DFT results

interstitial N at the Σ5 (310)[001] symmetric tilt grain boundary in IrAl with the CsCl structure, 0.85 nm² per solute atom by DFT-PBEsol (remark: not checked against measurements) -> minimum segregation energy over all sites, referenced to an interstitial site in bulk IrAl (negative = attractive) -2.71 eV